Simulation summary

Formula & Space group & Case & Method & Remark & E_f [eV] \\
\hline
Ti3Ir2Si3 & Cmcm & neutral Si vacancy (next to 2 Ir and 7 Ti), 48-atom cell, from the pure elements & BEEF-vdW & doubtful: it includes the strain energy of another functional's geometry & 3.7 \\
ZnAu8Hf2 & C2/m, monoclinic & neutral gold on the hafnium site (AuHf), relative to the pure elements, supercell of 33 atoms & HSE06 & doubtful: it includes the strain energy of another functional's geometry & 2.1 \\
Si3C & P-3m1, trigonal & neutral missing silicon atom (VSi) (next to 4 Si), supercell size: 32 atoms, chemical potential limit: Si-rich & r2SCAN & doubtful & 0.7 \\
Au2Sr2Sb & C2/m, monoclinic & neutral native gold interstitial (Au_i), relative to the pure elements, supercell of 30 atoms & PET-OMAD-S (machine-learned potential) & - & 0.8 \\
Ga2Ag3Au8 & Cmmm, orthorhombic & neutral gallium on the gold site (GaAu) (9-fold site), relative to the pure elements, supercell of 26 atoms & PBEsol & - & 0.0 \\
HgCdSeTe & P3m1, trigonal & neutral cadmium on the mercury site (CdHg) (next to 4 Te), relative to the pure elements, supercell of 48 atoms & PET-OMat-S (machine-learned potential) & - & -0.6 \\
AlInMgO4 & Cm, monoclinic & neutral native oxygen interstitial (O_i), relative to the pure elements, supercell of 28 atoms & PBEsol & - & 1.4 \\
Pb4Cd3S5Te2 & P1 & neutral Te-on-Pb antisite (site 2 of 4), 28-atom cell, from the pure elements & PBEsol & - & 1.4 \\
Na2HgBr4 & Cmmm & neutral Br vacancy (5-fold site), 28-atom cell, from the pure elements & TM & doubtful: it includes the strain energy of another functional's geometry & 2.9 \\
CuTl2AsO4 & P21, monoclinic & neutral missing thallium atom (VTl) (4-fold site), relative to the pure elements, supercell of 32 atoms & r2SCAN & doubtful: it includes the strain energy of another functional's geometry & 2.0 \\
MgHfTi2C & P4/mmm & neutral Hf vacancy, 30-atom cell, from the pure elements & PBEsol & - & 3.7 \\
SnPd2Ca & P63/mmc, hexagonal & neutral native calcium interstitial (Ca_i), relative to the pure elements, supercell of 32 atoms & rev-vdW-DF2 & doubtful: it includes the strain energy of another functional's geometry & 0.3 \\
SnGe7 & Imm2, orthorhombic & neutral missing germanium atom (VGe) (site 5 of 7), supercell size: 32 atoms, chemical potential limit: Ge-rich & PBEsol & - & 1.6 \\
La2Ir5B4 & Fmmm & neutral B vacancy, 33-atom cell, from the pure elements & PBEsol & - & 1.2 \\
Mo3Ru2Ni & P-6m2 & neutral Mo vacancy (next to 6 Mo, 3 Ni and 3 Ru), 54-atom cell, from the pure elements & PBEsol & doubtful & 2.4 \\
Ti3TaC & C2/m & neutral Ta vacancy, 30-atom cell, from the pure elements & AM05 & doubtful: it includes the strain energy of another functional's geometry & 2.6 \\
Mo10Si5P & C2, monoclinic & neutral silicon on the molybdenum site (SiMo) (6-fold site), relative to the pure elements, supercell of 32 atoms & OFR2 & doubtful: it includes the strain energy of another functional's geometry & 0.8 \\
TiZrSe2Te2 & P3m1, trigonal & neutral missing zirconium atom (VZr), relative to the pure elements, supercell of 24 atoms & r²SCAN+D3(BJ) & - & 5.4 \\
Pt2SnS2Se4 & Cm, monoclinic & neutral missing selenium atom (VSe) (site 1 of 4), relative to the pure elements, supercell of 36 atoms & r²SCAN+D3(BJ) & - & 2.2 \\
Ga2PdPtZr2 & P-6m2, hexagonal & neutral platinum on the zirconium site (PtZr), relative to the pure elements, supercell of 36 atoms & r2SCAN & doubtful & 1.0 \\
Mo2TaN3 & P-31m, trigonal & neutral missing molybdenum atom (VMo) (site 1 of 3), relative to the pure elements, supercell of 36 atoms & HSE06 & doubtful: it includes the strain energy of another functional's geometry & 0.8 \\
CoLaN3 & P-1, triclinic & neutral missing cobalt atom (VCo), relative to the pure elements, supercell of 30 atoms & PBEsol & - & 1.5 \\
Al3CoRh2 & P4/mmm, tetragonal & neutral missing aluminum atom (VAl) (14-fold site), relative to the pure elements, supercell of 24 atoms & r2SCAN & - & 3.4 \\
La2Pd5Ge2 & P4/mmm & neutral La vacancy (12-fold site), 36-atom cell, from the pure elements & r2SCAN & - & 4.2 \\